According to r2SCAN ΔSCF on r2SCAN+rVV10 geometries, a Cl atom (bonded to In; one of 3 alike) of intact adsorbed InCl3 on Si(100)-(2×1) slab with one OH at the same end of every dimer in a row and one H at the opposite end (coverage 0.85 per nm²) (remark: not checked against measurements; the surface is metastable, as it has a lower form) has an initial-state component of the Cl 2p3/2 binding energy shift with respect to Cl bound to In in gaseous InCl₃ of -1.08 eV.

According to r2SCAN ΔSCF on r2SCAN+rVV10 geometries, a Cl atom (bonded to Ta) of intact adsorbed TaCl5 on bare NiAl(110) surface (coverage 1.08 per nm²) (remark: not checked against measurements) has an initial-state part of the Cl 2p3/2 shift (relative to Cl bonded to Ta in gaseous TaCl5, a mean over 5 such atoms, after adding the adsorbate-free surface's work function) of -1.35 eV.